First-principles data

* HfWS2Se2 (space group P3m1), 1 + 1 superlattice: PBE+D3(BJ) DOS within ~0.4 eV of EF 0.202 states/eV per atom
* SrAl₄ (space group I4/mmm): AM05 DOS within ~0.4 eV of EF 0.290 states/eV per atom